Simulation summary

copper (Fm3̄m, #225), substitutional Ti-S pair (both on Cu sites), 108-site supercell, 4.54 Å apart, on lattice sites 4.37 Å apart, sharing 2 host neighbours; PBEsol on rescaled r²SCAN geometries (remark: the same calculation in r2SCAN missed its lab check on indium's pairs in Cu and Ag); E_b (positive if bound): 0.036 eV